Computed values

[GGA-PBEsol] Rb2ZrF6 (space group Fm-3m): G_VRH = 5.37 GPa, VRH Young's modulus = 14.36 GPa, elastic constant C11 = 22.48 GPa, elastic constant C12 = 10.66 GPa, elastic constant C44 = 5.05 GPa